DFT results

orthorhombic Y2Pt8B (space group Amm2)
functional: r²SCAN
permittivity at 633 nm (ε1): -8.7
permittivity at 633 nm (ε2): 26